Calculated properties

| Crystal | Case | Method | Remark | Result |
|---|---|---|---|---|
| polar orthorhombic (Pca21) Hf0.5Zr0.5O2 with Y on 12.5% of the cation sites and Mo on 6.25% of the cation sites | relaxed lattice parameters and positions (zero stress), one Hf13Zr13Y4Mo2O64 SQS, no configurational averaging | HSE | - | mean static permittivity (at fixed strain) 25.0; static permittivity along the long axis a (at fixed strain) 19.7; static permittivity along b (at fixed strain) 27.5; static permittivity along the polar axis c (at fixed strain) 27.7 |
| monoclinic (P21/c) HfO2 with La on 6.25% of the cation sites and compensating vacancies on 1.56% of the O sites | clamped to the polar phase's (001) plane at 0% biaxial strain, in its own lowest orientation, one quasi-random Hf30La2O63 cell | LDA | not checked against measurements | mean static permittivity (at fixed strain) 18.1; static permittivity normal to the film (at fixed strain, with its long axis along the film's normal and its twofold axis in the film's plane) 15.3; mean optical permittivity 5.00; lowest principal static permittivity (at fixed strain) 15.1; middle principal static permittivity (at fixed strain) 19.2; highest principal static permittivity (at fixed strain) 20.0 |
| polar Pca21 ZrO2 containing 12.5 Al atoms per 100 cation sites and 3.12 compensating vacancies per 100 O sites (dopants successively filling adjacent cation sheets normal to [001]) | fully relaxed Zr28Al4O62 supercell | GGA-PBEsol | - | mean static permittivity (at fixed strain) 27.4; static permittivity along the long axis a (at fixed strain) 21.7; static permittivity along b (at fixed strain) 29.5; static permittivity along the polar axis c (at fixed strain) 31.1 |
| polar orthorhombic (Pca21) Hf0.5Zr0.5O2 with Al on 6.25% of the cation sites and Ta on 6.25% of the cation sites | (001) film, 0% biaxial strain, one Hf14Zr14Al2Ta2O64 SQS | r²SCAN | not checked against measurements | mean static permittivity (at fixed strain) 24.6; static permittivity normal to the film (at fixed strain) 26.8; mean optical permittivity 4.84; static permittivity along the long axis a (at fixed strain) 20.1; static permittivity along b (at fixed strain) 27.0; static permittivity along the polar axis c (at fixed strain) 26.8 |
| monoclinic (P21/c) HfO2 with N on 3.12% of the anion sites and compensating vacancies on 1.56% of the O sites | clamped to the polar phase's (001) plane at 0% biaxial strain, in its own lowest orientation, Hf32O61N2 cell | r²SCAN | not checked against measurements | mean static permittivity (at fixed strain) 17.6; static permittivity normal to the film (at fixed strain, with its long axis along the film's normal and its twofold axis in the film's plane) 15.3; mean optical permittivity 4.64; lowest principal static permittivity (at fixed strain) 14.9; middle principal static permittivity (at fixed strain) 18.8; highest principal static permittivity (at fixed strain) 19.2 |
| tetragonal (P42/nmc) Hf0.25Zr0.75O2 with Sc on 12.5% of the cation sites and compensating vacancies on 3.12% of the O sites | stress-free, one quasi-random Zr21Hf7Sc4O62 cell | r²SCAN | the same calculation in r2SCAN+rVV10 missed its lab check | mean static permittivity (at fixed strain) 43.1; lowest principal static permittivity (at fixed strain) 21.6; middle principal static permittivity (at fixed strain) 47.3; highest principal static permittivity (at fixed strain) 60.4 |
| aluminum and hydrogen co-doped monoclinic HfO2 (P21/c) with cation-site and anion-site dopant fractions of 6.25% and 3.12% respectively | relaxed lattice parameters and positions (zero stress), one Hf30Al2O62H2 SQS, no configurational averaging | LDA | - | mean static permittivity (at fixed strain) 17.1; lowest principal static permittivity (at fixed strain) 14.1; middle principal static permittivity (at fixed strain) 17.6; highest principal static permittivity (at fixed strain) 19.6 |
| vacancy-compensated Al-doped Hf0.25Zr0.75O2 (monoclinic, P21/c) with 6.25% Al on cation sites and 1.56% vacancies on O sites | relaxed lattice parameters and positions (zero stress), one Zr23Hf7Al2O63 SQS, no configurational averaging | r2SCAN+rVV10 | - | mean static permittivity (at fixed strain) 18.5; lowest principal static permittivity (at fixed strain) 15.6; middle principal static permittivity (at fixed strain) 19.0; highest principal static permittivity (at fixed strain) 20.9 |
| La/V co-doped tetragonal Hf0.5Zr0.5O2 (P42/nmc) with 9.38% La and 9.38% V on the cation sites | relaxed lattice parameters and positions (zero stress), one Hf13Zr13La3V3O64 SQS, no configurational averaging | r²SCAN | the same calculation in r2SCAN+rVV10 missed its lab check; the tetragonal cell is distorted, and is tetragonal only on average | mean static permittivity (at fixed strain) 36.2; lowest principal static permittivity (at fixed strain) 25.6; middle principal static permittivity (at fixed strain) 37.4; highest principal static permittivity (at fixed strain) 45.6 |
| orthorhombic Pca2_1 Hf0.5Zr0.5O2 with La and Gd on 6.25% and 6.25% of the cation sites and compensating V_O on 3.12% of the O sites | relaxed lattice parameters and positions (zero stress), one Hf14Zr14La2Gd2O62 SQS, no configurational averaging | LDA | - | mean static permittivity (at fixed strain) 24.6; static permittivity along the long axis a (at fixed strain) 21.6; static permittivity along b (at fixed strain) 25.4; static permittivity along the polar axis c (at fixed strain) 26.8 |
| La/P co-doped tetragonal Hf0.5Zr0.5O2 (P42/nmc) with 3.12% La and 3.12% P on the cation sites | relaxed lattice parameters and positions (zero stress), one Hf15Zr15LaPO64 SQS, no configurational averaging | LDA | the same calculation in r2SCAN+rVV10 missed its lab check; linear only in small fields | mean static permittivity (at fixed strain) 40.3; lowest principal static permittivity (at fixed strain) 25.3; middle principal static permittivity (at fixed strain) 45.9; highest principal static permittivity (at fixed strain) 49.6 |
| yttrium and hydrogen co-doped monoclinic HfO2 (P21/c) with cation-site and anion-site dopant fractions of 3.12% and 1.56% respectively | relaxed lattice parameters and positions (zero stress), one Hf31YO63H SQS, no configurational averaging | r²SCAN | - | mean static permittivity (at fixed strain) 17.4; lowest principal static permittivity (at fixed strain) 14.5; middle principal static permittivity (at fixed strain) 18.1; highest principal static permittivity (at fixed strain) 19.7 |